ordered SnSSe<sub>0.25</sub>Te<sub>0.75</sub> in #156 (+2% biaxial strain in (0001), no Poisson relaxation) was studied in r2SCAN-L, where its density of states within about 0.4 eV of the Fermi energy equals 0.232 states/eV per atom. Within DFT (PBEsol), NbO2 in Pa-3 is found to have a density of states within about 0.4 eV of the Fermi energy of 0.814 states/eV per atom. Within DFT (PBEsol), CdMg<sub>2</sub>Li<sub>9</sub>O<sub>3</sub> in #164 (lattice fixed to that of Li<sub>9</sub>Mg<sub>2</sub>CoO<sub>3</sub>) is found to have a density of states within about 0.4 eV of the Fermi energy of 0.375 states/eV per atom. Within DFT (r2SCAN), perovskite lanthanum titanium trioxide in #62 ([010], [001] shear strain component = +4.5%) is found to have a density of states within about 0.4 eV of the Fermi energy of 0.473 states/eV per atom, a strain energy per atom of 5.768 meV per atom and a shear stress component of 3.393 GPa. Nb<sub>2</sub>ScYSi<sub>2</sub> in #46 was studied in r2SCAN+SOC, where its density of states within about 0.4 eV of the Fermi energy equals 0.718 states/eV per atom. In<sub>2</sub>B<sub>4</sub>AsPSb<sub>4</sub> in #8 was studied in DFT (r2SCAN), where its density of states within about 0.4 eV of the Fermi energy equals 0.263 states/eV per atom. Ni<sub>3</sub>PdTi<sub>2</sub>HfAs<sub>4</sub> in #6 was studied in MS-B86bl, where its density of states within about 0.4 eV of the Fermi energy equals 0.376 states/eV per atom. Within DFT (r2SCAN), In<sub>2</sub>Pt<sub>3</sub> in #194 (under uniaxial strain of -1% in the [1-100] direction) (remark: doubtful) is found to have a density of states within about 0.4 eV of the Fermi energy of 0.208 states/eV per atom. Within AM05, MnCrSb<sub>2</sub>O<sub>8</sub> in #65 ([010], [100] shear strain component = +0.75%) is found to have a density of states within about 0.4 eV of the Fermi energy of 0.229 states/eV per atom, a spin polarization around the Fermi energy of 64.63 % and a maximum spin magnetic moment on a single atom of 3.492 μ_B. Al<sub>5</sub>Ir<sub>6</sub>Si in #65 (lattice fixed to that of Co<sub>6</sub>Al<sub>5</sub>Si) was studied in hybrid DFT (HSE06), where its density of states within about 0.4 eV of the Fermi energy equals 0.374 states/eV per atom. Within DFT (PBEsol), Ga<sub>2</sub>AgCuSe<sub>4</sub> in #39 is found to have a density of states within about 0.4 eV of the Fermi energy of 0.059 states/eV per atom and an E − E(I-4 ordering) of 34.99 meV per atom. Within N12, Li<sub>6</sub>Ta<sub>7</sub> in #166 is found to have a density of states within about 0.4 eV of the Fermi energy of 0.800 states/eV per atom. NbMoAs4 in P2/m was studied in HSE12s, where its density of states within about 0.4 eV of the Fermi energy equals 0.250 states/eV per atom. Within DFT (r2SCAN), VTa<sub>3</sub>C<sub>2</sub>P<sub>2</sub> in #164 is found to have a density of states within about 0.4 eV of the Fermi energy of 0.356 states/eV per atom. Within hybrid DFT (HSE06), Ni6TeSe7 in Cm is found to have a density of states within about 0.4 eV of the Fermi energy of 0.322 states/eV per atom. Within hybrid DFT (HSE06), Si<sub>5</sub>Se<sub>6</sub> in #12 is found to have a density of states within about 0.4 eV of the Fermi energy of 0.288 states/eV per atom.